First-principles data

[r²SCAN] Y5Ni2Te (Fmmm), Se substituting for Te, 1 in 4: N(E) within ~0.4 eV of EF = 0.865 states/eV per atom